Simulation summary

Within r2SCAN+D4, selenium on the chlorine site (Se_Cl) in cubic K4AuCl3 [Pm-3m, No. 221] (sublattice concentration 1/12) is found to have a total magnetization of the cell of 1 μB and a maximum atom-resolved spin moment of 0.753 μB.
Cr substituting for Zn in zinc-blende ZnS [F-43m] (1 in 16) was studied in DD-RSH-CAM, where its total magnetization of the cell equals 4 μB and its maximum atom-resolved spin moment equals 3.702 μB.